DFT results

1. Bi$_{4}$As$_{4}$Te$_{3}$ (R-3m, #166): r²SCAN+rVV10 volume per atom 29.5 Å3/atom
2. NaVCl3 (Cmcm): PBE ρ 2.38 g/cm^3, ΔE vs. competing phases 79 meV/atom, cohesive energy per atom 3.55 eV/atom